compound  system  functional  result
Ti at the Σ17 (410)[001] symmetric tilt grain boundary in fcc Cu  substituting for Cu, 1.26 solute atoms per nm²  DFT-r2SCAN  minimum Ti–Cu separation 2.65 Å; Bader charge of the Ti solute 1.44 e; GB expansion along the plane normal, referenced to the clean GB 0.02 Å
diamond (C)  N_C-Mg_C, charge +1, spin 1, about C3v symmetry, nucleus: C with 4 C at 1.53 to 1.54 Å, 3.7 Å from the atom with the most spin, mean of 6 alike  r2SCAN on HSE06 geometries  N↑ − N↓ in the atom's Voronoi cell 0.010 electrons